DFT results

Q: What does r²SCAN give for crystalline AgTi on amorphous HfO2 (remark: a learned potential made the glass; this method failed its lab check)?
A: The effective work function is 3.710 eV.

Q: What does r²SCAN give for crystalline MoVN2 on amorphous HfO2 with 4.5 O/nm² between them (remark: a learned potential made the glass; this method failed its lab check)?
A: The effective work function is 5.236 eV.